Calculated properties

ordered In0.5Ga0.5Te [I222] by GGA-PBE (remark: doubtful: the cell and its end members may not have kept one structure) -> energy of mixing from InTe and GaTe in the I4/mcm structure 7.114 meV/atom